First-principles data

r2SCAN run on W substituting for Al at the Σ5 (210)[001] symmetric tilt grain boundary in CsCl-type RuAl, 0.84 solute atoms per nm² (remark: not checked against measurements; the solute's site lies off the boundary plane) finished: E_seg at the most stable site vs. the same site type in bulk RuAl (negative if bound) = 0.17 eV